Calculated properties

Compound, Case, Method, Remark, H − H(separated reactants) at 298 K [kJ/mol]
product complex of the gas-phase reaction Si(CH3)2(N(CH3)2)2 + Si(OCH3)(OSiH3)3 → Si(CH3)2(OCH3)(N(CH3)2) + Si(OSiH3)3(N(CH3)2), singlet; second reactant: a molecular model of a methoxy group; surface modeled: silica, PBE0-D3(BJ)//ωB97X-D3(BJ), not checked against measurements, -33.0
reactant complex (RC) for the ligand-exchange reaction ZnCl₂ + Al(C₂H₅)₃ → Zn(C₂H₅)Cl + Al(C₂H₅)₂Cl in the gas phase, singlet, PW6B95-D3(BJ)//ωB97X-D3(BJ), not checked against measurements, -67.9
reactant complex of the gas-phase reaction HN(CH3)2 + Si(OCH3)(OSiH3)3 → CH3OH + Si(OSiH3)3(N(CH3)2), singlet; second reactant: a molecular model of a methoxy group; surface modeled: silica, PBE0-D3(BJ)//ωB97X-D3(BJ), not checked against measurements, -27.1
reactant complex of the gas-phase ligand exchange Nb(N(CH3)2)5 + AlH3 → NbH(N(CH3)2)4 + AlH2(N(CH3)2), singlet, PBE0-D3(BJ)//ωB97X-D3(BJ), not checked against measurements, -120.5
the product complex of the gas-phase ligand exchange Al(CH3CH(CH3)O)(CH3)2 + AlCl3 → Al(CH3CH(CH3)O)(CH3)Cl + Al(CH3)Cl2, singlet, ωB97M-V//ωB97X-D3(BJ), not checked against measurements, -239.7
reactant adduct in the vapor-phase protolysis step In(CH₃)₃ + N₂H₄ → In(NH₂NH)(CH₃)₂ + CH₄, singlet, PW6B95-D3(BJ)//ωB97X-D3(BJ), not checked against measurements, -59.6
the reactant complex of the gas-phase abstraction ZnCl2 + SiH3 → ZnCl + SiH3Cl, doublet, r²SCAN-D4//ωB97X-D3(BJ), not checked against measurements, -39.5
product complex of the gas-phase reaction Si(CH3)2(N(CH3)2)2 + Si(NH2)4 → Si(CH3)2(NH2)(N(CH3)2) + Si(NH2)3(N(CH3)2), singlet; second reactant: a molecular model of an amino group; surface modeled: silicon nitride, r²SCAN-D4//ωB97X-D3(BJ), not checked against measurements, -30.6
intermediate of the gas-phase ligand exchange NiCp2 + AlCl3 → NiCpCl + AlCpCl2, "triplet, with both the old and the new bonds", r²SCAN-D4//ωB97X-D3(BJ), not checked against measurements, -60.0
reactant complex of the gas-phase abstraction Ni(acac)2 + H → Ni(CH3C(O)CHC(CH2)O)(acac) + H2, quartet; acac: acetylacetonate, ωB97M-V//ωB97X-D3(BJ), not checked against measurements; a ground state's spin is unsure, 0.5
the reactant complex of the gas-phase reaction Si(OCH3)3(CH2CH2CH3) + SiH(OSiH3)3 → Si(OCH3)2(CH2CH2CH3)(Si(OSiH3)3) + CH3OH, singlet; second reactant: a molecular model of a hydride; surface modeled: silica, r²SCAN-D4//ωB97X-D3(BJ), not checked against measurements, -33.9
intermediate in the gas-phase ligand-exchange reaction WOCl₄ + AlH(CH₃)₂ → WH(O)Cl₃ + Al(CH₃)₂Cl, "singlet, with both the old and the new bonds", ωB97M-V//ωB97X-D3(BJ) (ωB97X-V for some structures), not checked against measurements, -100.5
an intermediate of the gas-phase ligand exchange MoO2Br2 + Al(N(CH3)2)3 → MoO2(N(CH3)2)Br + Al(N(CH3)2)2Br, "singlet, with both the old and the new bonds", PBE0-D3(BJ)//ωB97X-D3(BJ), not checked against measurements, -129.5
gas-phase adduct of AlF₃ with Si₂H₆ preceding the silylation step that forms Al(SiH₃)F₂ and SiH₃F, singlet, ωB97M-V//ωB97X-D3(BJ), not checked against measurements, -39.2
reactant complex of the gas-phase reaction Ru(C2H5)Cp(CO)2 + HOSiH2OSiH2OH → Ru(OSiH2OSiH2OH)Cp(CO)2 + C2H6, singlet; second reactant: a molecular model of a pair of neighbouring silanols; surface modeled: silica, r²SCAN-D4//ωB97X-D3(BJ), not checked against measurements, -27.2
an intermediate of the gas-phase ligand exchange ScBr3 + Al(CH3)2Cl → ScBr2Cl + Al(CH3)2Br, "singlet, with both the old and the new bonds", r²SCAN-D4//ωB97X-D3(BJ), not checked against measurements, -162.5
post-reaction complex for the gas-phase ligand metathesis WOCl₄ + Al(C₂H₅)₃ → WO(C₂H₅)Cl₃ + Al(C₂H₅)₂Cl, singlet, ωB97M-V//ωB97X-D3(BJ), not checked against measurements, -168.1
the reactant complex of the gas-phase protolysis WOCl4 + (CH3)3CNH2 → WO((CH3)3CNH)Cl3 + HCl, singlet, PBE0-D3(BJ)//ωB97X-D3(BJ), not checked against measurements, -98.3
post-reaction complex for the gas-phase ligand metathesis In(CH₃)₃ + BCl₃ → In(CH₃)₂Cl + BCl₂CH₃, singlet, PBE0-D3(BJ)//ωB97X-D3(BJ), not checked against measurements, -154.3
reactant complex of the gas-phase ligand exchange Cu(acac)2 + AlCl3 → Cu(acac)Cl + Al(acac)Cl2, doublet; acac: acetylacetonate, PBE0-D3(BJ)//ωB97X-D3(BJ), not checked against measurements, -161.7
reactant complex of the gas-phase protolysis MoH2Cp2 + CH3OH → MoH2(CH3O)Cp + CpH, singlet, PBE0-D3(BJ)//ωB97X-D3(BJ), not checked against measurements, -29.8
reactant complex of the gas-phase abstraction Ni(dmap)2 + H → Ni(CH3N(CH3)CHCH(CH3)O)(dmap) + H2, doublet; dmap: 1-dimethylamino-2-propoxide, PBE0-D3(BJ)//ωB97X-D3(BJ), not checked against measurements, -82.4
reactant complex of the gas-phase ligand exchange Ru(dmpd)2 + AlH3 → RuH(dmpd) + AlH2(dmpd), "singlet; dmpd: 2,4-dimethylpentadienyl", PBE0-D3(BJ)//ωB97X-D3(BJ), not checked against measurements, -57.5
intermediate (IM) formed from MoOCl₃ and SiH₂ en route to the insertion product MoO(SiH₂Cl)Cl₂ in the gas phase, "doublet, with both the old and the new bonds", PW6B95-D3(BJ)//ωB97X-D3(BJ), not checked against measurements, -226.8